With r²SCANh, we obtain for α-Mg2C3 a theoretical energy band gap of 2.53 eV.
Calculations on rhombohedral MoBaF6 (R-3) with PBEsol+SOC yield a maximum spin magnetic moment on a single atom of 1.670 μ_B and a maximum absolute site-resolved orbital moment m_orb of 0.327 μ_B.
With DFT-LDA, we obtain for SrMoPO2 (P4/mmm) a density of states within about 0.2 eV of the Fermi energy of 0.329 states/eV per atom.
With SevenNet-l3i5 (machine-learned potential), we obtain for trigonal NiCo6Ge2Si2 (P3m1) a bulk modulus of 171 GPa.